{"compound": "YGaI2Cl2", "space_group": "P-1", "method": "rVV10", "orientationally averaged effective hole mass (harmonic average) [mₑ]": 0.721, "arithmetic mean of the Voigt and Reuss shear moduli [GPa]": 5.76, "E_VRH [GPa]": 15.33, "largest normal-mode wavenumber at the simulation cell's Brillouin-zone center [cm^-1]": 254.3, "ΔH_mix relative to YGaI4 (C2/m) and YGaCl4 (C2/m) [meV per atom]": 10.66, "Poisson's ratio (Voigt–Reuss–Hill average)": 0.330}